Formula, Space group, System, Theory, Remark, Result
Co3Cu5, P2/m, -, SevenNet-l3i5 (machine-learned potential), -, bulk modulus B 200 GPa
P4 Pd4 Zr3, #71, "neutral Pd_Zr (14-fold site), 33-atom cell, μi = μi(pure element)", HSE06 hybrid DFT, doubtful: it includes the strain energy of another functional's geometry, E_f 2.94 eV
SrRuGa, -, "(101) film, about 8 Å thick (on the ordered crystal's own axes), with Sn for the outermost Ga", DFT (PBEsol), -, electronic density of states near the Fermi level (within about 0.2 eV) 0.962 states/eV per atom
Mg2 Sc1 Zn1, #216, "neutral V_Mg (next to 4 Mg and 4 Zn), 32-site supercell", DFT-LDA, -, electronic density of states near the Fermi level (within about 0.4 eV) 0.468 states/eV per atom
Al2 Fe1 Mn1, -, "film, in (110) orientation,, approximately 8 Å thick, with Ti on the outermost Al sites", r2SCAN meta-GGA, doubtful, magnetic moment per atom 1.09 μB/atom
C1 Ge3 Si9 Sn1, #8, -, r2SCAN meta-GGA, -, transverse wave speed cT in a polycrystalline solid 4.208 km s⁻¹; θD from elastic constants 512.2 K
Ge2 Mn6 P1, #189, -, DFT (PBEsol), doubtful: it relaxed to a cell whose proportions differ from the given one's by over 8%, transverse wave speed cT in a polycrystalline solid 3.249 km s⁻¹; θD from elastic constants 474.1 K
YRuZn2, I4/mmm, -, DFT (PBEsol), -, bulk modulus B 121 GPa
Nb2 Se1, #129, "free-standing 2D crystal, 3-layer", r2SCAN+D3(BJ), -, mean distance to the closest neighbouring atom 2.713 Å; geometric thickness (center to center of the outermost atoms) 26.93 Å; average layer spacing d_avg 9.873 Å
Ba1 Ga3 Si1, #107, "neutral Ga_Si, 45-atom cell, μi = μi(pure element)", SOGGA, doubtful: it includes the strain energy of another functional's geometry, E_f -0.32 eV
S3 Se7 Sn3 Zr2, #8, -, r2SCAN+D3(BJ), -, average volume per atom 25.4 Å^3/atom
(100)-oriented Nb1 Pd8 surface, #139, 16.5 Å thin film, TM, -, electronic density of states near the Fermi level (within about 0.2 eV) 0.942 states/eV per atom
(100)-oriented Co5 Ni2 Rh1 surface, #59, 10.1 Å thin film, vdW-DF2, -, WF 4.97 eV
ordered Sn0.4Si0.2Ge0.4, #1, "neutral Sn_i, 30-site supercell", DFT-LDA, -, electronic density of states near the Fermi level (within about 0.4 eV) 0.178 states/eV per atom
(010)-oriented Au2 Ca1 Zn5 surface, #71, 11.1 Å thin film, HSE06 hybrid DFT, -, WF 3.81 eV
In1 Sb2 Te4, #166, "free-standing 2D crystal, 2-layer", HSE03, -, electronic density of states near the Fermi level (within about 0.2 eV) 0.402 states/eV per atom